Simulation summary

4H-SiC, P–Mg defect pair (P_C–Mg_Si), 4H polytype, charge +1, spin 1, on the quasi-cubic site of C and the quasi-cubic site of Si, about Cs symmetry, nucleus: C with 3 Si at 1.85 to 1.89 Å and 1 Mg at 2.11 Å, with the most spin, mean of 2 alike by r²SCAN on HSE06 geometries -> net spin on the atom (in its Voronoi cell) 0.531 electrons
monoclinic HfO2 (space group P2_1/c), vacancy–Zr defect pair (Va_O–Zr_Hf), charge -1, spin 1/2, on the O site with 4 Hf at a mean 2.20 Å, about C1 symmetry, nucleus: Hf with 6 O at 2.08 to 2.21 Å, 3.27 Å from the atom with the most spin by r²SCAN on HSE06 geometries -> net spin on the atom (in its Voronoi cell) 0.125 electrons
Si, Au–Al defect pair (Au_Si–Al_Si), charge 0, spin 1, about C3v symmetry, nucleus: Si with 4 Si at 2.35 to 2.36 Å, 7.73 Å from the atom with the most spin, mean of 6 alike by PBEsol on HSE06 geometries (remark: the ground state is unsure) -> net spin on the atom (in its Voronoi cell) 0.014 electrons